DFT results

Y3ScO6 in R3, +1% (10-10) biaxial strain, out-of-plane dimension fixed
functional: DFT (LDA)
strain energy: 2.805 meV per atom
mean biaxial stress (tension positive): 3.356 GPa

ordered Sn0.2Si0.3Ge0.5 in I-4m2, -2.4% biaxial strain parallel to (001)
functional: GFN1-xTB (tight binding)
strain energy: 8.837 meV per atom
mean biaxial stress (tension positive): -2.423 GPa

YGaAlN3 in Cm, +0.75% strain applied along the [001] axis
functional: DFT-PBE
strain energy: 0.360 meV per atom
applied uniaxial stress (σ > 0 for tension): 1.327 GPa

PdNi in P-6m2, +1.5% (10-10) biaxial strain, out-of-plane dimension fixed
functional: MEAM (force field)
strain energy: 7.248 meV per atom
mean biaxial stress (tension positive): 5.609 GPa